Calculated properties

Compound; Space group; Case; Theory; Remark; Surface formation energy [J/m^2]
MoN4TaW2; P3m1, #156; (11-20) surface plane, slab thickness = 7.2 Å; GGA-PBE; -; 2.5
NbW; Cmmm, #65; (1 0 0) surface plane, slab thickness = 6.4 Å; GGA-PBE; doubtful: it includes the strain energy of another functional's geometry; 3.4
CoCuNi; I4mm, #107; (1 1 0) surface plane, slab thickness = 7.1 Å; EAM (force field); -; 1.8
Ag2CdLi; Fm-3m, #225; (1 1 0) surface plane, slab thickness = 4.6 Å; PBEsol+D3(BJ); doubtful: it includes the strain energy of another functional's geometry; 1.3
Au2Cu2InSn; I4mm, #107; (1 0 0) surface plane, slab thickness = 6.0 Å; GGA-PBE; doubtful: it includes the strain energy of another functional's geometry; 0.8
HfTiN; Cmmm; (100) surface, 10.4 Å film; PET-MAD-S 1.6 (machine-learned potential); -; 2.2
AgCa; Cmcm, #63; (1 0 0) surface plane, slab thickness = 6.2 Å; PET-OMat-S (machine-learned potential); -; 0.6
Re2N; P63/mmc; (10-10) surface, 7.4 Å film; revPBE; doubtful: it includes the strain energy of another functional's geometry; 2.0